tetragonal Ba₅Ga₂As (I4/mcm, tetragonal) was studied in DFT-r2SCAN, where its relative change in magnetic moment per unit volumetric strain, (dM/M)/(dV/V) equals 0.40 and its incompressibility K equals 24.0 GPa.